Simulation summary

indium gallium zinc oxide (ZnInGaO₄) in R3m, #160, Cr(Ga) / r²SCAN with HSE06 band edges (remark: such peaks were too low in GaN; this method missed its lab check on levels) / luminescence band maximum for radiative capture of a hole by the defect with charge 0 1.00 eV
alpha-quartz silicon dioxide in P3₂21, #154, Al(Si)-As(Si) pair, charge +1, spin 1/2, about C1 symmetry, nucleus: Al with 4 O at 1.68 to 1.81 Å, part of the defect, 1.81 Å from the atom with the most spin / DD-PBE0 on HSE06 geometries (remark: HSE06, which gave the structure, may spread the hole too far) / net unpaired spin inside the atomic Voronoi polyhedron -0.010 electrons